gaseous InCl2(OtBu), name: (tert-butoxo)dichloroindium by ωB97M-V//ωB97X-D3(BJ) (remark: not checked against measurements) → ionisation energy (vertical) 10.02 eV, E(neutral) − E(anion) with both at the neutral equilibrium geometry 0.68 eV, adiabatic EA 2.07 eV, VDE of the anion 3.29 eV